| crystal | symmetry | case | theory | remark | result |
|---|---|---|---|---|---|
| Hf4FeGa | P4/mcc | - | HSE06 | - | computed E_gap 0.00 eV |
| La2Cu2O5 | Pbam | (010) face, t_film = 5.2 Å | PBEsol | - | density of states within about 0.2 eV of the Fermi energy 0.326 states/eV per atom |
| BaAuAl2Ge | I4mm | - | PET-MAD-S 1.6 (machine-learned potential) | - | bulk elastic modulus 65 GPa |
| Y7TaIr6Au2 | I4mm | dopants close together | MS-PBEl | doubtful: it includes the strain energy of another functional's geometry | E(pair) − E(isolated defects) -0.738 eV |